DFT results

According to HISS, Al on Zr's site in HfZrO4 [Pc] (net spin 1 μB at charge 0 and 0 μB at charge -1) (remark: the same atoms are lower as another defect; such barriers missed their lab check, and real ones can be far lower) has a classical electron-capture energy barrier from the crossing of the configuration-coordinate curves, initial charge 0 of 2.01 eV and a Marcus barrier height for electron trapping at the defect with charge 0 of 1.70 eV. According to r2SCAN meta-GGA, Ti-site vanadium in antiferrodistortive strontium titanium oxide (net spin 1 μB at charge 0 and 2 μB at charge -1) (remark: depends on the cell's size; may include a distortion of the host itself; such barriers missed their lab check, and real ones can be far lower) has a classical electron-capture energy barrier from the crossing of the configuration-coordinate curves, initial charge 0 of 0.07 eV, a Marcus barrier height for electron trapping at the defect with charge 0 of 0.06 eV and a Marcus hole-capture barrier, q = -1 of 0.65 eV. At the HSE06 hybrid DFT level, Li on Ga's site next to Mg on Ga's site in wurtzite GaN [P63mc] (net spin 1 μB at charge 0 and 2 μB at charge -1, in a metastable form at charge 0) (remark: may be a broken-symmetry spin state; the carrier's state changes on the way, so the curve is extrapolated; the carrier changes its orbital on the way; from an extrapolated curve; such barriers missed their lab check, and real ones can be far lower) shows a classical electron-capture energy barrier from the crossing of the configuration-coordinate curves, initial charge 0 of 1.86 eV and a Marcus barrier height for electron trapping at the defect with charge 0 of 2.14 eV. According to r2SCAN meta-GGA, a C-on-Si antisite defect neighboring a Si vacancy (C_Si–V_Si) in 4H-carborundum (on the hexagonal site of Si and the hexagonal site of Si, net spin 1 μB at charge +1 and 0 μB at charge 0) (remark: the same atoms are lower as another defect; may be a broken-symmetry spin state; the spin is unsure; from an extrapolated curve; such barriers missed their lab check, and real ones can be far lower) has a classical electron-capture energy barrier from the crossing of the configuration-coordinate curves, initial charge +1 of 1.29 eV and a Marcus hole-capture barrier, q = 0 of 0.08 eV. At the HSE06 hybrid DFT level, substitutional Pt neighboring substitutional S (Pt_Si–S_Si) in diamond cubic elemental silicon [Fd-3m] (net spin 1 μB at charge -1 and 0 μB at charge -2, in a metastable form at charge -1) (remark: it has rearranged away from the named sites; one charge is never the lowest (negative U); such barriers missed their lab check, and real ones can be far lower) shows a classical electron-capture energy barrier from the crossing of the configuration-coordinate curves, initial charge -1 of 0.49 eV, a Marcus barrier height for electron trapping at the defect with charge -1 of 0.87 eV and a Marcus hole-capture barrier, q = -2 of 0.07 eV. At the DD-r²SCAN level, P on Si's site next to a vacancy of N in beta-Si3N4 [P63/m] (on the N site with 3 Si neighbours at a mean 1.74 Å, net spin 0 μB at charge 0 and 1 μB at charge -1) (remark: one charge is never the lowest (negative U); from an extrapolated curve; such barriers missed their lab check, and real ones can be far lower) shows a classical electron-capture energy barrier from the crossing of the configuration-coordinate curves, initial charge 0 of 0.34 eV. At the r2SCAN meta-GGA level, Al-site Ca neighboring H at an interstitial site (Ca_Al–Hᵢ) in wurtzite aluminium nitride (net spin 0 μB at charge 0 and 1 μB at charge -1, in a metastable form at charge -1) (remark: one charge is never the lowest (negative U); one vibration describes it poorly; such barriers missed their lab check, and real ones can be far lower) shows a ΔE_b for hole capture, q = -1 (classical, from potential energy curves along the configuration coordinate) of 0.46 eV. At the HSE06 hybrid DFT level, H at an interstitial site (Hᵢ) in zinc-blende ZnS [F-43m] (net spin 1 μB at charge 0 and 0 μB at charge -1) (remark: one charge is never the lowest (negative U); from an extrapolated curve; such barriers missed their lab check, and real ones can be far lower) shows a ΔE_b for hole capture, q = -1 (classical, from potential energy curves along the configuration coordinate) of 0.45 eV. According to r2SCAN meta-GGA, Be-site B (B_Be) in wurtzite beryllium monoxide [P6₃mc] (net spin 0 μB at charge +1 and 1 μB at charge 0) (remark: one charge is never the lowest (negative U); one vibration describes it poorly; from an extrapolated curve; such barriers missed their lab check, and real ones can be far lower) has a classical electron-capture energy barrier from the crossing of the configuration-coordinate curves, initial charge +1 of 0.51 eV, a Marcus barrier height for electron trapping at the defect with charge +1 of 0.35 eV and a Marcus hole-capture barrier, q = 0 of 0.89 eV. According to r2SCAN meta-GGA, a Sb vacancy (V_Sb) in gallium(III) antimonide-I (net spin 1 μB at charge 0 and 0 μB at charge -1) (remark: one charge is never the lowest (negative U); the same atoms are lower as another defect; one vibration describes it poorly; such barriers missed their lab check, and real ones can be far lower) has a classical electron-capture energy barrier from the crossing of the configuration-coordinate curves, initial charge 0 of 0.12 eV. According to HSE06 hybrid DFT, a S vacancy (V_S) in 2H-tungsten(IV) sulfide (net spin 0 μB at charge 0 and 1 μB at charge -1) (remark: from an extrapolated curve; such barriers missed their lab check, and real ones can be far lower) has a classical electron-capture energy barrier from the crossing of the configuration-coordinate curves, initial charge 0 of 0.28 eV. At the DD-r²SCAN level, Cd on Zr's site in monoclinic ZrO2 [P21/c] (net spin 1 μB at charge -1 and 0 μB at charge -2) (remark: one charge is never the lowest (negative U); the carrier changes its orbital on the way; the host also self-traps holes; from an extrapolated curve; such barriers missed their lab check, and real ones can be far lower) shows a ΔE_b for hole capture, q = -2 (classical, from potential energy curves along the configuration coordinate) of 0.03 eV. According to DD-r²SCAN, Ti-site Pt (Pt_Ti) in rutile titanium(IV) oxide [P4₂/mnm] (net spin 1 μB at charge +1 and 0 μB at charge 0) (remark: depends on the cell's size; such barriers missed their lab check, and real ones can be far lower) has a classical electron-capture energy barrier from the crossing of the configuration-coordinate curves, initial charge +1 of 1.10 eV and a Marcus barrier height for electron trapping at the defect with charge +1 of 1.30 eV. According to r2SCAN meta-GGA, a N-on-B antisite defect (N_B) in c-boron nitride (net spin 1 μB at charge -1 and 0 μB at charge -2, in a metastable form at charge -2) (remark: such barriers missed their lab check, and real ones can be far lower) has a classical electron-capture energy barrier from the crossing of the configuration-coordinate curves, initial charge -1 of 0.10 eV and a Marcus barrier height for electron trapping at the defect with charge -1 of 0.10 eV. At the r2SCAN meta-GGA level, O-site N neighboring O-site N (N_O–N_O) in baddeleyite-type hafnium dioxide (on the O site with 3 Hf neighbours at a mean 2.08 Å and the O site with 3 Hf neighbours at a mean 2.08 Å, net spin 1 μB at charge +3 and 2 μB at charge +2, in a metastable form at charge +3) (remark: it has rearranged away from the named sites; the spin is unsure; from an extrapolated curve; such barriers missed their lab check, and real ones can be far lower) shows a classical electron-capture energy barrier from the crossing of the configuration-coordinate curves, initial charge +3 of 1.09 eV. According to HISS, O-site N neighboring H at an interstitial site (N_O–Hᵢ) in wurtzite zinc monoxide [P6₃mc] (net spin 1 μB at charge +1 and 0 μB at charge 0, in a metastable form at charge +1) (remark: the carrier changes its orbital on the way; one vibration describes it poorly; from an extrapolated curve; such barriers missed their lab check, and real ones can be far lower) has a ΔE_b for hole capture, q = 0 (classical, from potential energy curves along the configuration coordinate) of 0.04 eV. According to r2SCAN meta-GGA, Si-site C neighboring Si-site Ge (C_Si–Ge_Si) in low quartz (silicon(IV) oxide) (net spin 1 μB at charge +1 and 0 μB at charge 0) (remark: one vibration describes it poorly; from an extrapolated curve; such barriers missed their lab check, and real ones can be far lower) has a ΔE_b for hole capture, q = 0 (classical, from potential energy curves along the configuration coordinate) of 0.78 eV and a Marcus hole-capture barrier, q = 0 of 0.52 eV. At the DD-r²SCAN level, Hf on In's site next to a vacancy of O in bixbyite In2O3 [Ia-3] (on the In site with 6 O neighbours at a mean 2.19 Å, net spin 0 μB at charge +3 and 1 μB at charge +2) (remark: the pair isn't bound at some charges; from an extrapolated curve; such barriers missed their lab check, and real ones can be far lower) shows a classical electron-capture energy barrier from the crossing of the configuration-coordinate curves, initial charge +3 of 0.00 eV and a Marcus barrier height for electron trapping at the defect with charge +3 of 0.01 eV. According to r2SCAN meta-GGA, Si-site P neighboring a Ge vacancy (P_Si–V_Ge) in zinc-blende Si₀.₅Ge₀.₅ (an ordered alloy, net spin 0 μB at charge -1 and 1 μB at charge -2) (remark: the same atoms are lower as another defect; one charge would lose its carrier to a band; such barriers missed their lab check, and real ones can be far lower) has a classical electron-capture energy barrier from the crossing of the configuration-coordinate curves, initial charge -1 of 0.06 eV and a Marcus barrier height for electron trapping at the defect with charge -1 of 0.05 eV. At the HISS level, Fe on Ge's site in rutile GeO2 [P42/mnm] (net spin 2 μB at charge 0 and 3 μB at charge -1, in a metastable form at charge -1) (remark: a lower electronic state was found; such barriers missed their lab check, and real ones can be far lower) shows a classical electron-capture energy barrier from the crossing of the configuration-coordinate curves, initial charge 0 of 0.59 eV, a Marcus barrier height for electron trapping at the defect with charge 0 of 0.73 eV, a ΔE_b for hole capture, q = -1 (classical, from potential energy curves along the configuration coordinate) of 0.16 eV and a Marcus hole-capture barrier, q = -1 of 0.12 eV. At the HISS level, Y-site Ti (Ti_Y) in cubic yttrium(III) oxide (on the Y site with 6 O neighbours at a mean 2.28 Å, net spin 0 μB at charge +1 and 1 μB at charge 0) (remark: such barriers missed their lab check, and real ones can be far lower) shows a classical electron-capture energy barrier from the crossing of the configuration-coordinate curves, initial charge +1 of 0.27 eV and a Marcus barrier height for electron trapping at the defect with charge +1 of 0.26 eV. According to HISS, O-site N neighboring H at an interstitial site (N_O–Hᵢ) in monoclinic gallia (on the O site with 3 Ga neighbours at a mean 1.91 Å, net spin 1 μB at charge +3 and 0 μB at charge +2, in a metastable form at charge +2) (remark: the pair isn't bound at some charges; such barriers missed their lab check, and real ones can be far lower) has a classical electron-capture energy barrier from the crossing of the configuration-coordinate curves, initial charge +3 of 0.36 eV and a Marcus barrier height for electron trapping at the defect with charge +3 of 0.13 eV. According to HSE06 hybrid DFT, In-site Cu (Cu_In) in zinc-blende indium monophosphide [F-43m] (net spin 1 μB at charge -1 and 0 μB at charge -2) (remark: such barriers missed their lab check, and real ones can be far lower) has a classical electron-capture energy barrier from the crossing of the configuration-coordinate curves, initial charge -1 of 0.55 eV, a Marcus barrier height for electron trapping at the defect with charge -1 of 0.61 eV and a Marcus hole-capture barrier, q = -2 of 0.59 eV. According to HISS, W-site Re (Re_W) in 2H-tungsten(IV) selenide (net spin 1 μB at charge 0 and 0 μB at charge -1) (remark: a lower electronic state was found; such barriers missed their lab check, and real ones can be far lower) has a classical electron-capture energy barrier from the crossing of the configuration-coordinate curves, initial charge 0 of 0.01 eV, a Marcus barrier height for electron trapping at the defect with charge 0 of 0.01 eV and a Marcus hole-capture barrier, q = -1 of 1.53 eV.